CdZnS2 [P3m1, trigonal], neutral vacant Zn site, 36 atoms/cell / HSEsol / calculated largest spacing between adjacent energy levels near the Fermi level 1.976 eV / calculated energy gap between occupied and unoccupied states 0.251 eV / largest single-site spin moment (m_max) 0.189 μB
(11-20)-oriented ScNbC2 surface [R-3m, rhombohedral], thickness t = 9.6 Å / GGA-PBE / ⟨dNN⟩ 2.132 Å / slab thickness between the outermost nuclei 7.941 Å / separation of the closest pair of atoms 2.043 Å
SiGeO4 [P2_1, monoclinic] / GGA-PBE / unit cell dimension a 5.036 Å / b lattice parameter 8.559 Å / lattice constant c 5.152 Å / mass per unit volume 2.823 g cm⁻³ / ⟨dNN⟩ 1.658 Å / angle between the a and c axes of the conventional cell 119.3 deg
YB2 (yttrium diboride) [Cmmm, orthorhombic] / GGA-PBEsol / unit cell dimension a 3.272 Å / b lattice parameter 5.669 Å / lattice constant c 3.825 Å / mass per unit volume 5.173 g cm⁻³ / ⟨dNN⟩ 2.155 Å / mean interatomic distance between yttrium and its 12 nearest neighbouring atoms 2.689 Å [measured: YB2 (AlB2 type, P6/mmm): density = 5.05 g/cm³ (calculated from the unit cell)]
(11-20)-oriented GaAl2Sb3 surface [P3m1, trigonal], thickness t = 10.9 Å / GGA-PBE / valence band maximum below the vacuum level 4.70 eV
calcite (calcium carbonate) / r2SCAN+rVV10 / calculated largest spacing between adjacent energy levels near the Fermi level 5.783 eV / calculated energy gap between occupied and unoccupied states 5.783 eV
K8SnPbI12 [P2/m] / GGA-PBE / calculated Eg 2.60 eV
zinc-blende aluminum arsenide / HSE06@PBE / calculated Eg 2.14 eV [measured: band gap = 2.16 eV (cubic, indirect)]